DFT results

r²SCAN with semicore states gives an O atom (bonded to 4 In at 2.13 to 2.34 Å) in low-density a-InGaZnO4 (ρ = 5.53 g/cm³) (defect-free, quenched sample 8) (remark: such values missed their lab check; a learned potential made the glass) a ¹⁷O quadrupolar coupling constant C_Q of 3.27 MHz.